Calculations on MgAg2Cu (#139) with HSE yield an E_f of -0.10 eV per atom.
Calculations on zinc-blende CdTe (+3% uniaxial strain along [001]) with HSE yield a theoretical band gap of 1.44 eV. Measurements on unstrained CdTe (F-43m) find a band gap of 1.45 eV (298 K).
Calculations on Ag2PbGeCl6 (#146) with r²SCAN+rVV10 (remark: doubtful) yield a direction-averaged hole mass m_h (harmonic mean) of 2.571 m_0.
With HSE, we obtain for Nb4V2CN5 (#156) a density of states within about 0.4 eV of the Fermi energy of 0.236 states/eV per atom.
Calculations on Ti3TaIn2 (#164) with rev-vdW-DF2 yield a density of states within about 0.2 eV of the Fermi energy of 0.767 states/eV per atom.
With LDA, we obtain for OsSi2 (#123) an E_f of -0.27 eV per atom. As measured, OsSi2 (Cmce) has a formation enthalpy of -24.6 kcal/mol (298 K).
Calculations on Mg2Al2S3Te2 (#164) (at 4.5 GPa) with HSE06+D3 yield a theoretical lowest direct band-gap energy E_dir of 3.693 eV.
Calculations on ZrTiCu4In2 (P4/mmm) with HSE yield an average volume per atom of 15.8 Å³/atom.